First-principles data

optB88-vdW//rev-vdW-DF2 predicts that Cu(hfac)(cod) adsorbed on Al/Cu-terminated θ-CuAl2(101) (cod: 1,5-cyclooctadiene, hfac: hexafluoroacetylacetonate) (remark: the same calculation in rev-vdW-DF2 missed its lab check on binding energies) has a ΔG_ads (harmonic approximation, 200 °C, 10 Pa) of -1.20 eV, a ΔG_ads (harmonic approximation, 300 °C, 10 Pa) of -0.89 eV and a ΔG_ads (harmonic approximation, 400 °C, 10 Pa) of -0.58 eV.